Simulation summary

At the HSE06 level, Al1 Li1 Mg1 Zn3 (space group R3m) shows an alloy formation enthalpy from the R-3m parent compounds Mg2Zn3Al and Li2Zn3Al of -21.58 meV atom⁻¹.